Computed values

| Compound | Space group | System | Theory | Result |
|---|---|---|---|---|
| In2AsSb | P3m1, no. 156 | pressurized to 4.5 GPa | r2SCAN meta-GGA | lowest zone-center optical phonon frequency (negative if imaginary) 26.39 1/cm |
| In3Ga2Sb3As2 | Imm2, no. 44 | - | PET-OMAD-S (machine-learned potential) | modulus of rigidity (Hill average) 23.16 GPa; Hill-averaged Young's modulus 59.88 GPa |